Calculated properties

The impurity-diffusion jump of one rhenium atom into a neighboring ruthenium vacancy in ruthenium metal (Ru) (P6<sub>3</sub>/mmc) (jump vector (1, 1, 0) in fractional coordinates, jump length 2.7 Å) was studied in DFT (PBEsol) (remark: not checked against measurements), where its energy barrier equals 2.59 eV.
The hop of a host Al atom into an adjacent Al vacancy in AlAu (P2<sub>1</sub>/m) (migration between crystallographically equivalent 2e Al sites (shortest contact 2.61 Å, to Au), jump length 3.43 Å, jump vector [0, -1, 0] in units of the cell vectors, β = 92° setting) was studied in RPBE (remark: not checked against measurements; the jump passes through an intermediate minimum), where its energy barrier equals 0.47 eV.
The hop of a host Ni atom into an adjacent Ni vacancy in Al<sub>3</sub>Ni (Pnma) (jump vector (0.26, 0.5, 0.11) in fractional coordinates, jump length 4.07 Å) was studied in DFT (PBEsol) (remark: not checked against measurements; the jump passes through an intermediate minimum), where its energy barrier equals 2.82 eV.
Within RPBE, the jump of one host Mo atom into a neighboring Mo vacancy in Al8Mo3 (C2/m) (3.33 Å jump with fractional vector -0.19, 0, -0.32, from the 4i Mo site to an equivalent one, cell with β = 101°) (remark: not checked against measurements) is found to have an energy barrier of 3.28 eV.
The impurity-diffusion jump of one rhodium atom into a neighboring silver vacancy in elemental silver (Ag) (Fm-3m) (jump vector (0, 0.5, 0.5) in fractional coordinates, jump length 2.9 Å) was studied in DFT (PBEsol) (remark: not checked against measurements), where its energy barrier equals 1.22 eV.
Within DFT (r2SCAN), the jump of one host Si atom into a neighboring Si vacancy in Ni2Si (Pnma) (3.2 Å jump with fractional vector 0.42, -0.5, -0.23) (remark: not checked against measurements) is found to have an energy barrier of 2.73 eV.
Within DFT (PBEsol), the hop of a host Y atom into an adjacent Y vacancy in yttrium monosilicide (YSi) (Cmcm) (jump vector (0, 0, -1) in fractional coordinates, jump length 3.84 Å) (remark: not checked against measurements) is found to have an energy barrier of 3.10 eV.
Within DFT (PBEsol), the hop of a host Rh atom into an adjacent Rh vacancy in rhodium silicide (RhSi) (Pnma) (jump vector (0, -1, 0) in fractional coordinates, jump length 3.09 Å) (remark: not checked against measurements) is found to have an energy barrier of 2.77 eV.
The hop of a host Si atom into an adjacent Si vacancy in palladium monosilicide (PdSi) (Pnma) (jump vector (0, -1, 0) in fractional coordinates, jump length 3.45 Å) was studied in RPBE (remark: not checked against measurements; the jump passes through an intermediate minimum), where its energy barrier equals 0.82 eV.
The impurity-diffusion jump of one silicon atom into a neighboring rhodium vacancy in rhodium metal (Rh) (Fm-3m) (jump vector (0, 0.5, 0.5) in fractional coordinates, jump length 2.69 Å) was studied in DFT (r2SCAN) (remark: not checked against measurements), where its energy barrier equals 0.49 eV.
Within DFT (PBEsol), the impurity-diffusion jump of one magnesium atom into a neighboring gold vacancy in gold (Au) (Fm-3m) (jump vector (0, 0.5, 0.5) in fractional coordinates, jump length 2.92 Å) (remark: not checked against measurements) is found to have an energy barrier of 0.49 eV.
Within RPBE, the jump of one host Lu atom into a neighboring Lu vacancy in Al3Lu (Pm-3m) (4.16 Å jump with fractional vector 1, 0, 0) (remark: not checked against measurements; another atom leaves its site on the way) is found to have an energy barrier of 3.73 eV.